a-InGaZnO (In:Ga:Zn = 2:3:1), O atom (neighbours Ga at 1.83 Å (which has 4 O), Ga at 1.85 Å (4 O), In at 2.19 Å (6 O)), quenched, defect-free, sample ID 1, 1 eV broadening applied, energy calibrant: measured ZnO peak / r2SCAN with half a core hole (remark: such values missed their lab check; a learned potential made the glass) / leading-edge position of the O K-edge XAS at σ_abs = 0.25 Mb 532.62 eV / normalized first moment of the O K-edge XAS spectrum over 528–548 eV 539.00 eV / energy position E_max of the only O K-edge XAS maximum 536.1 eV
2H-AlN, Ca atom occupying an Al lattice site (CaAl), charge 0, spin 1/2, about Cs symmetry, nucleus: Al with 4 N at 1.87 to 1.90 Å, 4.53 Å from the atom with the most spin, mean of 2 alike / DFT-HSE06 (remark: the isotropic part lacks core polarization) / isotropic hyperfine parameter a for ²⁷Al 2.38 MHz / axial part b of the aluminum-27 hyperfine interaction (A∥ = A_iso + 2b) 1.63 MHz
wurtzite GaN, Sc–Be complex (Sc_Ga–Be_i), charge +2, Cs symmetry, local vibrational mode: the 2nd highest of 7 / HSE06 at r2SCAN's lattice / harmonic frequency 840 1/cm
Co(acac)2(g) + NH2(g) → Co(CH3C(O)CHC(CH2)O)(acac)(g) + NH3(g), acac: acetylacetonate / ωB97M-V//ωB97X-D3(BJ) (remark: this method missed its lab check on transition metals' reaction enthalpies) / Δ_rH(298 K) -53.1 kJ mol⁻¹ / reaction Gibbs free energy (T = 100 °C, p = 1 bar) -53.9 kJ mol⁻¹ / reaction Gibbs free energy (T = 200 °C, p = 1 bar) -54.4 kJ mol⁻¹ / reaction Gibbs free energy (T = 300 °C, p = 1 bar) -55.0 kJ mol⁻¹ / reaction Gibbs free energy (T = 400 °C, p = 1 bar) -55.6 kJ mol⁻¹
bimolecular gas-phase insertion step SiHCl + SiH(CH3)3 → CH3SiH(CH3)SiHClCH3 / transition-state theory with Eckart tunneling on ωB97M-V//ωB97X-D3(BJ) (remark: this method missed its lab check on rates; may be far slower at low pressure) / log10 of the high-pressure-limit rate constant (cm³ molecule⁻¹ s⁻¹) at 100 °C -25.6 / log10 of the high-pressure-limit rate constant (cm³ molecule⁻¹ s⁻¹) at 200 °C -23.3 / log10 of the high-pressure-limit rate constant (cm³ molecule⁻¹ s⁻¹) at 300 °C -21.8 / log10 of the high-pressure-limit rate constant (cm³ molecule⁻¹ s⁻¹) at 400 °C -20.7
the reaction Co(iPr-amd)2* → Co(iPr-amd)* + iPr-amd* on Co/Si-terminated CoSi(100) precovered with 10.2 H per nm², 1.56 nm² cell, iPr-amd: N,N'-diisopropylacetamidinate / rev-vdW-DF2 (remark: this method missed its lab check on clean surfaces' barriers; close to its periodic image, so may depend on the cell's size; only an estimate, as no saddle converged) / activation energy from the adsorbed reactant 0.17 eV
rhombohedral Bi2Se3 [R-3m, #166], Ar interstitial (Ar_i) / DD-RSH-CAM (remark: the guest may have taken a host atom's site) / nearest-neighbour Ar–Bi distance, charge state +2 3.34 angstrom
O vacancy near the interface of amorphous Al2O3 on monolayer MoS2, within amorphous Al2O3 at 5.3 Å from interface 2, bonded neighbors of site: 3 Al, E_F − E_V(monolayer MoS2) = 0, vs. molecular O2 / HSE06+D3(BJ) (remark: one site in one model; not checked against measurements) / E^f (q = +1) 4.52 eV / E^f (q = 0) 6.65 eV
prereaction complex for the ligand exchange Rh(CH2CHCH2)3(g) + Zn(C2H5)2(g) → Rh(CH2CHCH2)2(C2H5)(g) + Zn(CH2CHCH2)(C2H5)(g), spin singlet / ωB97X-D3(BJ) / entropy difference ΔS vs. free reactants (298 K, 1 bar) -196.8 J/(mol K) / total Hirshfeld charge of the reactant 1 fragment 0.14 e
HfO2(001) (monoclinic, fluorinated, bridging F: 7.6 nm⁻²), intact adsorbed ClF3, θ = 0.95 nm⁻² / r2SCAN on r2SCAN+rVV10 geometries (remark: one of several forms of this termination; the surface is metastable, as it has a lower form; at best metastable, as a reacted form is lower) / vacuum-level shift upon adsorption (vs. the adsorbate-free surface) -0.53 eV
bare Ru(0001), band of the bend of SiH bonded to three Ru (2 modes per cell) at the reacting site after the step SiH3* → SiH2* + H* (earlier: SiH4 dissociates at its bond to H), 1.0 nm² cell / rev-vdW-DF2 (remark: such values missed their lab check in r2SCAN+rVV10; other bonds also changed, which the equation doesn't show; the product may have lower forms) / intensity-weighted ⟨ν̃_harm⟩ 478 1/cm
free-standing α-Al2O3(10-10) slab (corundum, R-3c) with 12 cation layers, 2 oxygen per 62 Å² of each face exchanged for 2 fluorine apiece, indices for lattice parameters 4.8, 4.8 and 13.0 Å / r2SCAN on r2SCAN+rVV10 geometries (remark: not checked against measurements) / absolute vacuum-level difference between the two surfaces 0.00 eV
Ru-Al compound Ru2Al3 [I4/mmm, #139], vacancy-assisted Os migration, Al-substitutional, in a pair with V_Al, rich limits at Δμ_i = 0 or zero vacancy formation energy, whichever is reached first, without other compounds / PBEsol on r2SCAN geometries (remark: the same calculation in r2SCAN missed its lab check; an upper bound; diffusion in real samples may be far faster) / Ru-rich activation energy for diffusion via equilibrium vacancies 2.41 eV / Al-rich activation energy for diffusion via equilibrium vacancies 3.52 eV
diamond(100)-(2×1), with one H on each dimer atom, after adsorbing 1.0 HF per nm², 1.01 nm² cell / r2SCAN+rVV10 (remark: a rebuilt layer, which a real surface needn't reach; this method missed its lab check on level shifts) / change in vacuum level on surface modification, aligned to the potential in the slab interior 0.25 eV
O-vacancy–H complex near the interface of Al-doped HfO2/SiO2 on Si(001), 0.5 Å into the amorphous SiO2 from interface 2, the first interface of SiO2 with HfO2 / DFT-HSE06 (remark: one site in one model; not checked against measurements) / H binding energy at fixed charge state q = 0 (free-atom reference, positive = bound) 0.78 eV
gaseous GaHBr, name: bromohydridogallium / binary-encounter-Bethe (BEB) theory on G0W0 levels//ωB97X-D3(BJ) (remark: not checked against measurements) / total electron-impact ionization cross section Q_ion(70 eV) 8.18 Å² / total electron-impact ionization cross section Q_ion(100 eV) 7.69 Å² / total electron-impact ionization cross section Q_ion(200 eV) 5.97 Å² / total electron-impact ionization cross section Q_ion(500 eV) 3.60 Å² / total electron-impact ionization cross section Q_ion(1000 eV) 2.25 Å²
hexagonal La2O3(0001) hydroxylated to 10.0 OH groups per nm², band of the O-H stretch of weakly hydrogen-bonded OH bonded to three La (one mode per cell) at the reacting site after the step O-H* + O-HfCl3* → (O)2HfCl2* + HCl (earlier: HfCl4 binds at O-H and loses Cl as HCl), in-plane cell area of 1.2 nm² / rev-vdW-DF2 (remark: one of several forms of this termination; the product may have lower forms) / mean bond distance of the stretching bonds 0.974 angstrom
HF2⁻-induced splitting of InF2(H2O)-NHIn(OH)2(H2O) (InN model cluster) at its In–N bond under aqueous conditions, explicit solvation by 3 further H2O, 1 mol dm⁻³ etchant, mechanism in which the metal first coordinates the new ligand / ωB97M-V/SMD//B3LYP-D4 (remark: this method missed its lab check; includes the metal's uptake of water; the metal may hold too few waters; forms with a further bridge, which can be much lower, were left out) / ΔE_elec of the reactant complex vs. separated reactants -156.6 kJ mol⁻¹ / ΔE_TS1 for In–F bond formation and In–O bond cleavage vs. separated reactants -130.9 kJ mol⁻¹ / electronic energy of the uncleaved intermediate with a new non-water group attached to the metal, relative to the sum of the isolated reactant energies -173.3 kJ mol⁻¹ / ΔE(TS2, In–N cleavage + H transfer) vs. separated reactants -96.0 kJ mol⁻¹ / electronic energy of the post-reaction complex with respect to the separated reactants -166.9 kJ mol⁻¹
a-InGaZnO (In:Ga:Zn = 2:1:3), Ga atom (bonded to 4 O at 1.82 to 1.84 Å), quenched structure 5, no defects / DFT-r2SCAN (remark: such values missed their lab check; a learned potential made the glass; the sign means little, as η is near 1) / ⁷¹Ga quadrupole coupling constant (C_Q) 13.0 MHz / quadrupole asymmetry parameter η 0.95
(101)-oriented alpha-cristobalite SiO2 with 4.9 Q3 Si-OH surface sites per nm², band of the O-H stretch of OH bonded to Ga and Si (one mode per cell) at the reacting site after the step Ga-O-H* + HfCl4 → Ga-O-HfCl3* + HCl (earlier: GaMe3 binds at O-H and loses Me as CH4, then H2O replaces the grafted group's Me with OH, releasing CH4 (twice)), in-plane cell area of 1.6 nm² / rev-vdW-DF2 (remark: not checked against measurements; the product may have lower forms) / infrared band strength per cell for out-of-plane polarisation 20 km/mol
HBr-covered GaAs(110) (0.7 HBr/nm², initially bare), surface area of 1.35 nm² per cell / rev-vdW-DF2//r2SCAN+rVV10 (remark: r2SCAN+rVV10 missed its lab check on level shifts) / change in vacuum level on surface modification, aligned to the potential in the slab interior 0.24 eV
one Ga atom adsorbed on θ-TaN(0001) with NH occupying every site of the next N layer / r2SCAN+rVV10 (remark: this method missed its lab check on barriers; the slab's magnetism may be an artefact; an idealized termination) / lowest hopping diffusion barrier 0.201 eV
the aqueous cleavage of the Si-Si bond of SiH(SiH3)(OH)-SiH3 (a cluster model of silicon) by OH⁻ with N(CH3)4⁺, 3 further explicit waters, etchant at 1 mol/L, its parts already together, associative path / ωB97M-V/C-PCM//B3LYP-D4 (remark: this method missed its lab check) / ΔG_RC relative to isolated reactants (T = 25 °C) -24.7 kJ mol⁻¹ / activation free energy ΔG‡ from the isolated reactants to TS1 at 25 °C (H transfer with formation of the Si-O bond) 29.7 kJ mol⁻¹ / ΔG(INT1, adduct) at 25 °C relative to separated reactants -8.1 kJ mol⁻¹ / Gibbs free energy of TS2 (Si–Si bond cleavage) relative to the separated reactants at 25 °C -1.3 kJ mol⁻¹ / ΔG of the second intermediate vs. separated reactants (bond broken, new group bound to the center, 25 °C) -29.4 kJ mol⁻¹ / free energy of the H-transfer transition state TS3 relative to the isolated reactants at 25 °C -25.9 kJ mol⁻¹
gas-phase reaction of RuCl2(CO)2 with CH3CH2I giving the oxidative-addition product Ru(C2H5)Cl2I(CO)2 / r2SCAN-D4//ωB97X-D3(BJ) (remark: the same calculation in ωB97M-V missed its lab check on activation energies; backside and radical paths weren't searched) / singlet TS enthalpy relative to isolated reactants (T = 298 K) 33.7 kJ mol⁻¹